DFT results

beta-Si3N4, C(Si)–C(Si), q = +1, S = 1/2, approximate Cs symmetry
functional: r²SCAN on HSE06 geometries
combined contribution of all carbon atoms to the net spin magnetisation: -0.01 electrons
combined contribution of all nitrogen atoms to the net spin magnetisation: 1.01 electrons
combined contribution of all silicon atoms to the net spin magnetisation: 0.01 electrons

C (Fd-3m), O on C's site next to O on C's site, in its lowest form at each charge
functional: hybrid DFT (HSE06)
relaxation volume of the defect with charge +1, electron chemical potential at the VBM: 4.2 Å3
relaxation volume in charge state +1 with the Fermi level at the conduction band minimum: 5.0 Å3
(dE_f/dε_∥)_min over orientations, (001) biaxial strain, tension positive, q = +1, EF = E_VBM: -283 meV/%
largest (most positive) strain derivative of the formation energy among defect orientations, (001) biaxial tension, charge state +1, Fermi level at the valence band maximum: -81 meV/%
strain derivative of the defect formation energy for uniaxial stress along [110] (tensile strain positive), charge state +1, EF at the VBM, minimum over defect orientations: -167 meV/%
max ∂E_form/∂ε for [110] uniaxial stress, tension positive, maximum taken over orientations, charge state q = +1, εF = VBM: 85 meV/%

splitting of Si(OH)3-OSi(OH)3 (model cluster for SiO2) at its Si–O bond by aqueous HF with two etchant molecules taking part, 3 more waters included explicitly, 1 mol dm⁻³ etchant with its components already associated, proceeds associatively
functional: ωB97M-V/SMD//B3LYP-D4
remark: this method missed its lab check
Gibbs free energy of the reactant complex relative to the separated reactants at 25 °C: 22.1 kJ/mol
first transition-state free energy referenced to the reactants at infinite separation (silicon–fluorine bond formation, 25 °C): 50.6 kJ/mol
G(adduct intermediate) − G(separated reactants) at 25 °C: 33.9 kJ/mol
ΔG(TS2, Si–O cleavage + 2 H transfers) vs. separated reactants at 25 °C: 41.7 kJ/mol
G(product complex) − G(separated reactants) at 25 °C: 13.4 kJ/mol

t-HfO2 (101) slab in vacuum (P42/nmc, 6 cation layers), indices referred to a 3.6 × 3.6 × 5.2 Å cell, clean surfaces, 2 In substituting for Hf and 1 O vacancy per 45 Å² surface cell, dopants in the second cation layer from the surface
functional: PBEsol on r²SCAN+rVV10 geometries
remark: not checked against measurements; the doped film is only metastable
solution energy (taking up bixbyite In2O3 and giving off monoclinic HfO2): 0.152 eV per In
vacuum-level offset of the doped film minus that of the undoped film (dopant-side face relative to the opposite face): -0.85 eV

4H-SiC (P63mc), Co on Si's site, 4H polytype, charge 0, spin 1/2, on the hexagonal site of Si, about Cs symmetry, nucleus: C with 3 Si at 1.88 to 1.90 Å and 1 Co at 1.93 Å, 1.93 Å from the atom with the most spin
functional: hybrid DFT (HSE06)
remark: may be spin-contaminated
smallest-magnitude principal value of the ¹³C hyperfine tensor: -24.0 MHz
intermediate-magnitude principal value of the ¹³C hyperfine tensor: -32.3 MHz
largest-magnitude principal value of the ¹³C hyperfine tensor: -76.6 MHz
core-polarization correction to the ¹³C Fermi-contact hyperfine coupling: 21.3 MHz

aqueous-phase deprotonation [In(C3H3O4)(H2O)5]²⁺ → [In(C3H2O4)(H2O)4]⁺ + H⁺ + H2O, ligand, in any protonation state: malonate
functional: PBE0-D3(BJ)/SMD//B3LYP-D4 with no outer waters and a literature proton hydration energy
remark: the same calculation in ωB97M-V/SMD missed its lab check; the method's mean absolute error on like measurements is 4.1 log units
pK_a at 25 °C: 0.3

outward B diffusion at Ta(110), 1.6 × 10¹⁴ B atoms/cm², migration from the most favorable site 2.15–4.3 Å deep to the most favorable one no deeper than 2.15 Å
functional: BEEF-vdW + harmonic transition-state theory on rescaled rev-vdW-DF2 geometries and vibrations
remark: not checked against measurements
log10 of the rate coefficient in 1/s at 200 °C: -1.2
log10 of the rate coefficient in 1/s at 300 °C: 1.3
log10 of the rate coefficient in 1/s at 400 °C: 3.1

gas-phase dissociative ionization e⁻ + TaF5(NHMe2) → TaF5⁺ + HNMe2 + 2 e⁻
functional: B2GP-PLYP-D3(BJ)//ωB97X-D3(BJ)
remark: not checked against measurements
thermochemical onset at 0 K: 14.98 eV

N-doped 180° (100) domain wall (N on the O site) in the polar orthorhombic Pca2_1 phase of ZrO2, defect of charge -1 at the 3-coordinated O site (0.25, 0.75, 0.25) in paraelectric parent coordinates, one per 51 Å² of wall, tetragonal pattern unreversed, polar layers unshifted
functional: r²SCAN on r²SCAN+rVV10 geometries
remark: not checked against measurements; the fixed cell favours places midway through a step; uncorrected for its images' field, which can attract the wall
defect binding energy at the domain wall, where positive values favor binding: 0.093 eV

InGaZnO4 in a low-density amorphous state at 5.24 g/cm³, H atom (neighbours Zn at 1.74 Å (which has 3 O), Zn at 1.76 Å (4 O); nearest O at 2.39 and 2.49 Å) with the most spin in its sphere at interstitial H (charge 0; as H on metal; nearest metals Zn at 1.7 Å, Zn at 1.8 Å, In at 3.0 Å, Zn at 3.1 Å and Ga at 3.5 Å)
functional: DFT (r2SCAN)
remark: a learned potential made the glass; the structure isn't a minimum in HSE06; this form is never the stable one in HSE06
Ns↑ − Ns↓ in the atom's PAW sphere: 0.188 electrons

aqueous-phase oxidation of SiH(OH)2-GeH3 (a model cluster for SiGe) with H2O2 at the Si-Ge bond, 3 extra explicit H2O, [etchant] = 1 M, multistep oxidation pathway
functional: LC-ωPBE-D3(BJ)/SMD//B3LYP-D4
remark: this method missed its lab check; in ωB97M-V/SMD it lies below a neighboring minimum, so is no barrier from that side
Gibbs free energy of the first transition state (Si-O bond formation and H transfer) relative to the separated reactants at 25 °C: 77.6 kJ/mol
ΔG‡ of TS2 (2 H transfers) measured from the separated reactants at 25 °C: 73.2 kJ/mol

reaction Ti(CH3CH(CH3)O)3(CH3C(CH3)O)* → Ti(CH3CH(CH3)O)3* + CH3C(CH3)O* on Al-terminated γ-TiAl(110)
functional: harmonic transition-state theory on r²SCAN+rVV10//rev-vdW-DF2
remark: the same calculation in rev-vdW-DF2 missed its lab check on barriers; the barrier may be too low, as DFT didn't follow the whole path; the slab's lower magnetic state isn't used
lg(k_fwd/s⁻¹) at 200 °C: 0.9
lg(k_fwd/s⁻¹) at 300 °C: 3.2
lg(k_fwd/s⁻¹) at 400 °C: 4.7
log10 of the reverse reaction rate per site in s⁻¹ at unit coverages and 300 °C: 2.2